First-principles data

SrRuZnP [P4/nmm, tetragonal], (101) surface, 11.1 Å thick layer by DFT-r2SCAN -> density of states within about 0.2 eV of the Fermi level 0.431 states/eV per atom
MgAg3ZnGa [P21/m, monoclinic], (100) surface, 14.8 Å thick layer by r²SCAN+SOC -> work function 4.11 eV
MgW2O6 [Pmn21], Sr substituting for Mg, 1 in 4 by DFT-r2SCAN -> substitution energy -1.36 eV
Rh3Ni [Pmmm, orthorhombic], (110) surface, 8.6 Å thick layer by DFT-HSE06 -> computed band gap 0.00 eV